Simulation summary

According to DFT-r2SCAN, Ni8Zn6Te (nickel zinc telluride) in P4/mmm has a magnetic moment per atom of 0.00 μ_B/atom.
At the DFT-r2SCAN level, GeMg11S4Se8 in R-3m shows a magnetic moment per atom of 0.00 μ_B/atom.
According to DFT-PBEsol, intermetallic Ta3Re4Al(110) surface in I4/mmm has a specific surface energy of 3.67 J/m2.
According to DFT-r2SCAN, AgAu2LiO6Ti2 in Cmcm has an electronic contribution to the dielectric constant from r2SCAN of 8.18.
At the DFT-r2SCAN level, a (0001) slab of In3Zr6N4 (indium zirconium nitride) in P6_3/mmc shows a specific surface energy of 0.48 J/m2.
According to DFT-r2SCAN, Ba3Ca3IrGa2 in P-62m has a volume per atom of 33.2 Å^3/atom.
According to DFT-HSE06, AgCrMo7O48Rb7Sb8 in Cm has a calculated band-gap energy of 2.42 eV.
At the r2SCAN+rVV10 level, Na9Ti3AlAs8 (sodium titanium aluminum arsenide) in P1 shows a ΔHf of -0.69 eV/atom.
At the DFT-r2SCAN level, Ba4Ce3O9(O2) in P-1 shows an incompressibility of 106 GPa.
According to DFT-r2SCAN, a (001) slab of CsHf4Ta2N9 (cesium hafnium tantalum nitride) in P-1 has a VBM depth below vacuum of 3.16 eV.
At the r2SCAN+rVV10 level, BrCs2N3(301) surface in I4/mmm shows a specific surface energy of 0.24 J/m2.
At the DFT-PBEsol level, Ta3Al in Pm-3n shows a ρ of 13.85 g/cm³, a signed distance to the hull of all other phases (positive above) of 71 meV atom⁻¹ and a total DOS at the Fermi energy of 1.49 per eV per atom.
According to r2SCAN+rVV10, ordered Ba0.8Ca0.2O in R-3m has an incompressibility of 84 GPa.
According to DFT (LDA), a (101) slab of Ni5AlP (nickel aluminum phosphide) in P4/mmm (NM calculation) has a specific surface energy of 2.55 J/m2.
According to r2SCAN+rVV10, Ta12W4InSe7 (tantalum tungsten indium selenide) in P4mm has an incompressibility of 110 GPa.
At the r2SCANh level, As32Si8Sn7TiZn16 in P-4 shows a magnetic moment per atom of 0.00 μ_B/atom.
At the DFT-r2SCAN level, a neutral O-site vacancy in NaLiBe3O4 (sodium lithium beryllium oxide) in I4/m shows a M_tot(with vacancy) − M_tot(pristine) of 0.00 μB.
At the HSE06, as a correction to r2SCAN+U level, a (210) slab of BaMoO4 (barium molybdenum oxide) in Pnma (against: GaAs) (remark: the crystal distorts in a learned potential) shows an ionisation energy calculated with HSE06 of 8.82 eV and an E_vac − EC (HSE06) of 2.92 eV.
According to DFT-r2SCAN, CrO6Sr2W double perovskite(112) surface in I4/m has a specific surface energy of 1.25 J/m2.
At the DFT-r2SCAN level, the (106) surface of NiPd5 in P4/mmm shows a workfunction of 5.02 eV.
According to DFT-r2SCAN, As2C3Nb2Ta2 in P-3m1 has a calculated band-gap energy of 0.00 eV.
At the DFT-r2SCAN level, Ti9Ni2Ru18B8 (titanium nickel ruthenium boride) in P4/mbm shows an incompressibility of 260 GPa.
According to DFT-HSE06, Ba3SSi4 in I4/mcm has a calculated band-gap energy of 1.18 eV.
At the DFT-r2SCAN level, the H interstitial in AlHf3MoN6Sc in C2 shows a binding energy for single-H insertion of -1.72 eV, a volume change on inserting one H atom of 3.2 Å^3 and a difference in total cell magnetic moment (with minus without one interstitial H atom) of 0.00 μB.